First-principles data

HISS predicts that interstitial N₂ in a-InGaZnO₄ (cooling rate 3 K/ps) (at a site beside a void where it rests at charge 0 as an N2 molecule, with N bonded to Zn at 2.18 Å, and N bonded to In at 2.42 Å, Fermi level at the conduction band minimum, against N2 gas) (remark: a learned potential made the glass; not checked against measurements; without dispersion; one site in one model) has an energy required to form the defect in charge state 0 of 1.38 eV.

rev-vdW-DF2 predicts that CH₂C(CH)CH₂ on Al-terminated θ-CuAl₂(001) (remark: this method missed its lab check; the surface itself rearranges) has a ΔE_form (ref. CH₄(g) and H₂(g)) of 3.32 eV.

optB88-vdW//rev-vdW-DF2 gives Ni(CH₃N(CH₃)CH₂CHN(CH₃)CH₃)Cl₂ adsorbed on NiSi₂(111) terminated by a layer of Si atoms (remark: the same calculation in rev-vdW-DF2 missed its lab check; some starts fell apart, so it may be short-lived) a ΔE_form, energy zero set by solid Ni and CH₄, NH₃, HCl and H₂ gases of 4.14 eV.

RPBE//rev-vdW-DF2 gives the Si-terminated MoSi₂(101̄1) slab (hexagonal bulk structure) with CH₂CHCH adsorbed (remark: the same calculation in rev-vdW-DF2 missed its lab check) a ΔE_form (ref. CH₄(g) and H₂(g)) of 3.54 eV.